Simulation summary

Q: What does DFT-r2SCAN give for Cd$_3$SrGe (I4mm)?
A: The ω$_{max}$(Γ) without LO-TO splitting is 191 cm⁻¹, the lowest optic-mode frequency ω$_{opt}$,min is 64 cm⁻¹ and the frequency of Sr vibrating in phase with its periodic images is 91 cm⁻¹.

Task: estimate the r2SCAN+rVV10 result for KPbCl3 (R-3).
Answer: ω$_{max}$(Γ) without LO-TO splitting 206 cm⁻¹, frequency of the most intense Raman mode in the 120–400 cm⁻¹ range 176 cm⁻¹, dS/dΩ of the strongest Raman line within 120–400 cm⁻¹ 94.1 10⁻⁹ per cm and steradian, Raman efficiency summed over all non-longitudinal modes between 120 and 400 cm⁻¹ 306.2 10⁻⁹ per cm and steradian and area of the dominant Raman band in the 120–400 cm⁻¹ window normalised to the whole-spectrum area 20 %

Q: What does DFT-r2SCAN give for SrZnC$_2$N$_4$ (Cmcm)?
A: The ω$_{max}$(Γ) without LO-TO splitting is 2247 cm⁻¹.

Task: estimate the DFT-r2SCAN result for GaLuLi$_2$ (Fm-3m).
Answer: ω$_{max}$(Γ) without LO-TO splitting 392 cm⁻¹, lowest optic-mode frequency ω$_{opt}$,min 112 cm⁻¹ and frequency of Lu vibrating in phase with its periodic images 95 cm⁻¹

Q: What does DFT-r2SCAN give for antiperovskite Pt$_3$SrP?
A: The ω$_{max}$(Γ) without LO-TO splitting is 429 cm⁻¹, the lowest optic-mode frequency ω$_{opt}$,min is 9 cm⁻¹ and the frequency of Sr vibrating in phase with its periodic images is 134 cm⁻¹.

Task: estimate the DFT-r2SCAN result for ordered Rb$_{0.5}$K$_{0.5}$IO$_3$ (R3m).
Answer: ω$_{max}$(Γ) without LO-TO splitting 794 cm⁻¹

Q: What does r2SCAN+rVV10 give for Sn$_2$BF$_4$Cl$_3$ (P31m)?
A: The ω$_{max}$(Γ) without LO-TO splitting is 1138 cm⁻¹, the frequency of the most intense Raman mode in the 120–400 cm⁻¹ range is 239 cm⁻¹, the dS/dΩ of the strongest Raman line within 120–400 cm⁻¹ is 282.6 10⁻⁹ per cm and steradian, the Raman efficiency summed over all non-longitudinal modes between 120 and 400 cm⁻¹ is 485.0 10⁻⁹ per cm and steradian and the area of the dominant Raman band in the 120–400 cm⁻¹ window normalised to the whole-spectrum area is 38 %.

Task: estimate the r2SCAN+rVV10 result for GaAgCs$_2$F$_6$ (C2/m).
Answer: ω$_{max}$(Γ) without LO-TO splitting 557 cm⁻¹, position of the strongest Raman peak 557 cm⁻¹, Raman scattering efficiency of the strongest peak above 50 cm⁻¹ 18.0 10⁻⁹ per cm and steradian, total Raman efficiency S$_{tot}$ for shifts above 50 cm⁻¹ without LO lines 42.8 10⁻⁹ per cm and steradian and fraction of the total integrated Raman intensity in the strongest peak 42 %

Q: What does DFT-r2SCAN give for AlKBr$_4$ (Pnna)?
A: The ω$_{max}$(Γ) without LO-TO splitting is 419 cm⁻¹, the frequency of the most intense Raman mode in the 120–400 cm⁻¹ range is 207 cm⁻¹, the dS/dΩ of the strongest Raman line within 120–400 cm⁻¹ is 114.4 10⁻⁹ per cm and steradian, the Raman efficiency summed over all non-longitudinal modes between 120 and 400 cm⁻¹ is 135.4 10⁻⁹ per cm and steradian and the area of the dominant Raman band in the 120–400 cm⁻¹ window normalised to the whole-spectrum area is 47 %.

Task: estimate the DFT-r2SCAN result for CuBe2Ta3N3 (P3m1).
Answer: ω$_{max}$(Γ) without LO-TO splitting 767 cm⁻¹, lowest optic-mode frequency ω$_{opt}$,min 65 cm⁻¹ and root mean square phonon frequency ω$_{rms}$ 420 cm⁻¹

Q: What does DFT-r2SCAN give for PdBaNaH$_3$ (P6$_3$/mmc)?
A: The ω$_{max}$(Γ) without LO-TO splitting is 1564 cm⁻¹, the fraction of the total IR intensity in the strongest line is 42 %, the IR intensity of the strongest mode is 1662 km/mol per formula unit and the total integrated infrared absorption intensity per unit volume is 41.16 km/mol per Å³.

Q: What does DFT-r2SCAN give for GaCaCl$_3$ (R3c)?
A: The ω$_{max}$(Γ) without LO-TO splitting is 251 cm⁻¹, the frequency ω of the phonon with the highest infrared intensity is 247 cm⁻¹, the fraction of the total IR intensity in the strongest line is 33 %, the IR intensity of the strongest mode is 351 km/mol per formula unit and the total integrated infrared absorption intensity per unit volume is 7.36 km/mol per Å³.